Calculated properties

Er-doped tetragonal (P42/nmc) Hf0.5Zr0.5O2 with Er on 6.25% of cation sites and compensating vacancies on 1.56% of O sites (clamped to the polar phase's (111) plane at +2% biaxial strain, in its own lowest orientation, one quasi-random Hf15Zr15Er2O63 cell) was studied in r2SCAN+rVV10 (remark: the tetragonal cell is distorted, and is tetragonal only on average), where its average Z*_Born(Er) equals 3.95 e, its average Z*_Born(Hf) equals 5.18 e, its average Z*_Born(Zr) equals 5.32 e and its average Z*_Born(O) equals -2.63 e.